Computed values

GePtS2Se2, antimony at the selenium position in a sheet, 1 in every 12 substituted by HSE => calculated largest energy gap near the Fermi level 0.955 eV, calculated highest occupied to lowest unoccupied eigenvalue gap 0.470 eV, maximum spin magnetic moment on a single atom 0.140 μB